When a free pair of neutral iron and technetium atoms (lowest electronic state found, head-on collision, vs. center-of-mass energy) is calculated with scalar-relativistic r2SCAN (remark: not checked against measurements), the closest-approach distance at 300 eV is 0.796 angstrom, the closest-approach distance at 1000 eV is 0.598 angstrom and the closest-approach distance at 3000 eV is 0.4186 angstrom.

We ran LAK on r2SCAN geometries on an H atom (of a hydroxyl; nearest O at 0.992 and 1.64 Å; its O has Zn at 1.96 Å (which has 4 O), In at 2.20 Å (4 O), In at 2.23 Å (6 O)) at interstitial H (charge -1; as a hydroxyl; nearest metals Zn at 2.5 Å, Ga at 2.6 Å, In at 2.8 Å, In at 2.9 Å and In at 3.0 Å) in non-crystalline In–Ga–Zn oxide with [In]:[Ga]:[Zn] = 2:3:1 (remark: such values missed their lab check, which had only other elements; a learned potential made the glass; metals trap two of the electrons, and in HSE06 such forms are almost never as stable as charge +1; includes a lasting rearrangement of the glass) and found that its ²H quadrupole coupling constant C_Q is 0.207 MHz and its asymmetry ηQ of the quadrupole coupling tensor is 0.01.

We ran harmonic transition-state theory on optB88-vdW//rev-vdW-DF2 on the reaction MoO(CH2CHCH2)* → MoO* + CH2CHCH2* on Mo(110) (remark: the same calculation in rev-vdW-DF2 missed its lab check on barriers; no saddle, as the path falls straight to the products) and found that its log10 kf(200 °C) in s⁻¹ is -0.2, its log10 kf(300 °C) in s⁻¹ is 2.0, its log10 kf(400 °C) in s⁻¹ is 3.5 and its log10(k_rev/s⁻¹) at 300 °C, per site at unit coverages is 5.6.

We ran ωB97M-V//ωB97X-D3(BJ) on the gas-phase dissociative electron attachment e⁻ + SiF3 → SiF2⁻ + F (remark: not checked against measurements) and found that its 0 K thermochemical limit for the reaction is 4.07 eV.

We ran r2SCAN+rVV10 on interstitial N inside the layer in free-standing monolayer ZrNCl (β) (remark: such values missed their lab check) and found that its (2+/+) defect level above the top of the valence band is -0.43 eV, its (2+/+) defect level below the bottom of the conduction band is 2.63 eV, its absolute (+2/+1) transition level (vacuum level = 0) is -7.38 eV, its (+/−) defect level above the top of the valence band is 0.96 eV, its (+/−) defect level below the bottom of the conduction band is 1.23 eV and its absolute (+1/-1) transition level (vacuum level = 0) is -5.99 eV.

We ran r²SCAN on hydrogen interstitial defect in a-In-Ga-O, In/Ga = 1/1 (remark: a learned potential made the glass; probably too shallow; leaves out levels buried in the valence band) and found that its σ(occupied KS H level) over sites, q = -1 is 0.20 eV.

We ran r2SCAN+rVV10 on initially bare amorphous-phase InGaZnO4 with 3.4 × 10¹⁴ S atoms/cm² incorporated in place of O (1.16 nm² surface cell) (remark: one patch of a glass that a learned potential made) and found that its ⟨q_Bader⟩ before modification, surface Ga sites taking up 1 added S is 1.91 e, its average Bader charge on surface Ga atoms with 1 added S, after surface modification is 1.73 e, its mean Ga–O back-bond length before modification, for back bonds that stay intact, surface Ga bonded to 1 of the added S is 1.884 angstrom and its avg. Ga-O back bond length, modified surface, intact bonds, surface Ga with 1 added S is 1.880 angstrom.

We ran r2SCAN+rVV10//rev-vdW-DF2 on the Al(C2H5)2F* fragmentation step giving Al(C2H5)F* + C2H5* on a NiAl(110) slab with an Al/Ni mixed termination (remark: this method puts whole depositions too far uphill) and found that its reaction energy relative to isolated adsorbed species, without coadsorbate interactions is 0.06 eV.

When the reaction Mg-O + H2O → Mg-OH + H-O of one molecule with one Mg-O bond in MgAl2O4 (amorphous) (at one 2.08 Å bond picked as typical, with the attacked Mg bonded to 5 O, and the leaving O to 1 Al and 3 Mg at angles of 89°, 109° and 128° to the bond, in the product) is calculated with r2SCAN+rVV10 (remark: a learned potential made the glass; other bonds change too), the d(Mg–O) between the attacked and leaving atoms is 3.40 angstrom, the interatomic distance from the attacked Mg center to the O of the reacting molecule is 2.01 angstrom, the distance between the O of the molecule and the transferred H is 3.41 angstrom and the distance of the transferred hydrogen atom from the leaving oxygen atom is 0.98 angstrom.

We ran PBEsol ΔSCF on HSE06 geometries on a Si atom (bonded to 1 O at 1.68 Å and 2 Si at 2.40 Å; 2.5 Å from the defect's centre; 1.3 Å into the Si from the interface) at a regular Si-Si bond with added F (charge -1; 1.2 Å into the Si from the interface) in a stack of nitrided SiO2/Si(001) (remark: atoms' shifts narrowly missed their lab check; one small model of the interface; atoms move off their sites; the frozen core made Si's shifts 12% too large in test molecules) and found that its silicon 2p core-electron binding energy relative to its average inside the Si with the defect absent is 0.01 eV, its Si 2p initial-state shift with respect to the average binding energy in the interior of the silicon without the defect is -0.14 eV and its screening contribution to the Si 2p binding-energy shift with respect to the average inside the silicon without the defect is 0.15 eV.

We ran ωB97M-V/SMD//B3LYP-D4 on the aqueous cleavage of the Si-N bond of Si(OH)3-N(SiH3)2 (a cluster model of silicon nitride) by HO2⁻ (keeping its O-O bond) (3 additional explicit water molecules, 1 M etchant, associative mechanism) (remark: this method missed its lab check) and found that its electronic energy of the post-reactive complex measured from the reactants at infinite separation is -82.9 kJ mol⁻¹.

We ran PBEsol on rock-salt AlN with 18.8% Ge substitution and 6.25% compensating cation vacancies (both per cation site) (σ = 0, single SQS configuration, Al36Ge9N48) (remark: the same calculation in r2SCAN+rVV10 missed its lab check) and found that its E − Ewz is 270.1 meV per formula unit.

We ran LDA on Li-Ga co-doped wurtzite ZnO with 4.17% Li and 4.17% Ga on the cation sites (cell relaxed to zero stress, single Zn44Li2Ga2O48 SQS, all units switched together via the layered hexagonal phase) (remark: not checked against measurements) and found that its ferroelectric switching barrier is 110.6 meV per formula unit, its energy of the switched state referenced to the as-built state, dopants staying on the same sites is -0.5 meV per formula unit and its spontaneous polarisation along c, taken as half the switched charge is 88.3 μC/cm2.

When c-C(CH2CH3)CH2CH2CH2CH/Ni(111) is calculated with detailed balance with unit sticking on optB88-vdW//rev-vdW-DF2 (remark: the same calculation in rev-vdW-DF2 missed its lab check on binding energies), the log₁₀ of the desorption rate coefficient in s⁻¹ at 200 °C is 6.5, the log₁₀ of the desorption rate coefficient in s⁻¹ at 300 °C is 8.5 and the log₁₀ of the desorption rate coefficient in s⁻¹ at 400 °C is 9.9.

When the B interstitial (B_{i}) in monoclinic HfO2 in P21/c (charge -2, spin 1/2, about C1 symmetry, nucleus: Hf with 7 O at 2.03 to 2.29 Å and 1 B at 2.55 Å, 2.55 Å from the atom with the most spin) is calculated with HSE06 (remark: this charge is never the stable one), the Voronoi spin population of the atom is 0.149 electrons, the s-orbital spin population in the atom's PAW sphere is 0.001 electrons, the PAW-sphere p spin population of the atom is 0.002 electrons and the integrated d spin density inside the atomic PAW sphere is 0.134 electrons.

We ran ωB97M-V/SMD//B3LYP-D4 on the aqueous cleavage of the Zn-O bond of Zn(OH)(H2O)2-OSn(OH)3 (a cluster model of an oxide of In, Ga, Zn or Sn, such as IGZO or ITO) by acid hydrolysis with H3O⁺ (1 M etchant, +3 explicit H2O, hydrolytic cleavage) (remark: this method missed its lab check; a structure keeps a stray imaginary mode; the metal has fewer neighbors than in many solids, so may react far more easily than its film; the metal may hold too few waters; ωB97M-V's barriers on metals are below measured ones; forms with a further bridge, which can be much lower, were left out) and found that its ΔG‡ component at 25 °C from the electronic energy in vacuum is 20.0 kJ mol⁻¹, its implicit-solvent correction to the activation free energy at 25 °C is -0.2 kJ mol⁻¹, its ΔZPE‡ at 25 °C is 7.2 kJ mol⁻¹, its thermal enthalpy contribution to ΔG‡ at 25 °C is -7.4 kJ mol⁻¹ and its entropy term (-TΔS) of the free energy barrier at 25 °C is 15.7 kJ mol⁻¹.